The recoil ejection of HfCl3 from the surface of monoclinic HfO₂ (1̄11) slab, initially bare and then modified by exchanging O for 2 Cl (5.3 per nm²) (E_recoil = 1.694 eV applied to HfCl₃ as a whole along the outward surface normal, 3 Hf-Cl surface bonds, Hf 1.59 Å below the topmost atom, 1.31 nm² cell, 0 K, single trajectory, desorbing fragment = kicked atoms and any ligands dragged along, minus those lost) was studied in r2SCAN molecular dynamics (remark: may be off, as the trajectory didn't conserve energy well), where its spin moment integrated in the departing fragment's atomic spheres at 53.04 fs equals 0.00 μ_B, its spin moment integrated in the departing fragment's atomic spheres at 155.04 fs equals 0.00 μ_B, its spin moment integrated in the departing fragment's atomic spheres at 371.03 fs equals 0.00 μ_B and its spin moment integrated in the departing fragment's atomic spheres at 572.03 fs equals 0.00 μ_B.